{"compound": "Ba2Ti6O13", "space_group": "C2/m", "method": "r2SCAN+U+rVV10", "theoretical density [g/cm^3]": 4.79, "energy relative to the most stable decomposition products [meV per atom]": 0}
{"compound": "Cu2ZnIn2S5", "space_group": "Cm", "method": "DFT-HSE06", "computed smallest direct gap [eV]": 1.19, "computed E_g (with SOC) [eV]": 1.19, "theoretical density [g/cm^3]": 4.55, "energy relative to the most stable decomposition products [meV per atom]": 12}
{"compound": "HfCuKSe3(130) surface", "space_group": "Cmcm", "method": "DFT-r2SCAN", "surface energy σ [J m⁻²]": 0.4}
{"compound": "RuNiW2(001) surface", "space_group": "Pmmn", "system": "spin polarisation off", "method": "DFT-r2SCAN", "surface energy σ [J m⁻²]": 2.6}